Calculated properties

crystal & symmetry & theory & wavenumber of the lowest-lying optical phonon at the Brillouin zone centre (negative if imaginary) [cm-1] \\
\hline
tetragonal Al2Ru & I4/mmm & GAM & 278.6 \\